{"compound": "Cs2SiCl5F", "space_group": "No. 107", "method": "SevenNet-l3i5 (machine-learned potential)", "ΔHf [eV atom⁻¹]": -1.84}
{"compound": "Mg2GeSiN4", "space_group": "No. 7", "method": "PET-MAD-S 1.6 (machine-learned potential)", "ΔHf [eV atom⁻¹]": -1.07}
{"compound": "CdHgZn2Cl8", "system": "2D sheet", "method": "r2SCAN meta-GGA", "remark": "doubtful: it includes the strain energy of another functional's geometry", "ΔHf [eV atom⁻¹]": -1.15}
{"compound": "Pt9Ga2Sn", "space_group": "P-3m1", "method": "DFT (PBE)", "remark": "doubtful: it includes the strain energy of another functional's geometry", "ΔHf [eV atom⁻¹]": -0.38}
{"compound": "TiSnSSe3", "space_group": "No. 6", "method": "rev-vdW-DF2", "ΔHf [eV atom⁻¹]": -0.74}
{"compound": "NaZnAs", "space_group": "No. 129", "method": "DFT (PBEsol)", "ΔHf [eV atom⁻¹]": -0.40}
{"compound": "TaWN2", "space_group": "No. 187", "method": "PET-OMat-S (machine-learned potential)", "ΔHf [eV atom⁻¹]": -0.69}
{"compound": "Pt6TaGeSi", "space_group": "P-6", "method": "PET-OMAD-S (machine-learned potential)", "ΔHf [eV atom⁻¹]": -0.48}
{"compound": "SnPtS2Te2", "space_group": "No. 10", "method": "rev-vdW-DF2", "ΔHf [eV atom⁻¹]": -0.36}
{"compound": "Nb2AsN", "space_group": "Pc", "method": "DFT (PBE)", "ΔHf [eV atom⁻¹]": -0.54}
{"compound": "ScZrRu3Ni3", "space_group": "No. 115", "method": "MACE-MPA-0 (machine-learned potential)", "ΔHf [eV atom⁻¹]": -0.25}
{"compound": "Ta4NbMo3C6", "space_group": "No. 6", "method": "r2SCAN meta-GGA", "ΔHf [eV atom⁻¹]": -0.46}
{"compound": "TiTaNbC3", "space_group": "Imm2", "method": "MACE-MPA-0 (machine-learned potential)", "ΔHf [eV atom⁻¹]": -0.74}
{"compound": "rutile (TiO2)", "method": "DFT-LDA", "ΔHf [eV atom⁻¹]": -3.43, "observed": "formation enthalpy = -944 kJ/mol, or -3.261 eV/atom (rutile, 298 K)"}
{"compound": "CoNiGeSi3", "space_group": "No. 160", "method": "r2SCAN meta-GGA", "ΔHf [eV atom⁻¹]": -0.30}
{"compound": "CdMgSSe", "space_group": "R3m", "method": "DFT (PBE)", "ΔHf [eV atom⁻¹]": -0.98}